Calculated properties

[rev-vdW-DF2] adsorbate-free Cu(100) surface, ordered monolayer of the thiol C12H26S (R-SH → RS* + ½ H2, R = dodecyl), packing density 4.51 molecules/nm², 2 per supercell (remark: this kind of calculation missed its lab check; without the metal adatoms that real thiolates bind; such changes were mostly too negative): WF shift vs. uncoated substrate = -1.91 eV